Computed values

Calculations on K2Mo3As3 (space group No. 187) with r2SCAN+rVV10 yield a colour CIELAB (L*) of 72, a colour CIELAB (a*) of -2, a colour CIELAB (b*) of 0.00 and a colour CIELAB (C*) of 2.
Calculations on Ca2Pt3GaAl4 (space group No. 115) with r²SCAN yield a colour CIELAB (L*) of 87, a colour CIELAB (a*) of -4, a colour CIELAB (b*) of 5 and a colour CIELAB (C*) of 6.